Q: What does r²SCAN+rVV10 give for cubic CaF2(111) covered by hexagonal Cr2AlC(0001)?
A: The smallest cross-interface atomic separation is 2.09 Å and the interface dipole is 1.78 eV.

Q: What does r²SCAN+rVV10 with HSE06 band edges give for an orthorhombic LaRh(010) contact on tetragonal CuPN2(101) (remark: this method failed a lab check: a barrier's change between two metals on one substrate)?
A: The Schottky barrier to the conduction band is 1.85 eV and the Schottky barrier to the valence band is 1.44 eV.

Task: estimate the r²SCAN+rVV10 result for tetragonal GeO2(110) covered by orthorhombic NiGe(101).
Answer: smallest cross-interface atomic separation 1.92 Å and interface dipole -1.77 eV

Q: What does r2SCAN give for a film of Nb5Si3 on Si(001), with F segregated at the interface?
A: The γ_int is 0.74 J/m2.

Q: What does r2SCAN give for Au on F-terminated diamond(111)?
A: The γ_int is -4.80 J/m2.

Task: estimate the r²SCAN+rVV10 result for Fm-3m LaP(100) on P21/m HfS3(001).
Answer: work of separation W_sep 0.53 J/m2, smallest cross-interface atomic separation 3.10 Å and interface dipole -1.29 eV

Task: estimate the r²SCAN+rVV10 with HSE06 band edges result for a cubic CdS(110)/tetragonal CuInSe2(110) heterostructure.
Answer: valence band offset Ev(CdS) − Ev(CuInSe2) -1.12 eV and conduction band offset Ec(CdS) − Ec(CuInSe2) 0.25 eV
In experiments on the interface of CdS with CuInSe2, the valence band offset is 0.8 eV (CuInSe2's edge is the higher, polycrystal, Cu-poor CuInSe2 film surface, chemical bath deposited CdS with S/Se intermixing, photoelectron spectroscopy) and the conduction band offset is 0 eV (in size, film, Cu-poor polycrystalline CuInSe2, chemical-bath CdS, S/Se intermixed interface, inverse photoemission and photoemission).

Task: estimate the r²SCAN+rVV10 with dielectric-dependent hybrid r²SCAN band edges result for a tetragonal AgGaSe2(103)/tetragonal CuInSe2(103) heterostructure, fit 2 (remark: not checked against measurements).
Answer: valence band offset Ev(AgGaSe2) − Ev(CuInSe2) -0.46 eV and conduction band offset Ec(AgGaSe2) − Ec(CuInSe2) 0.37 eV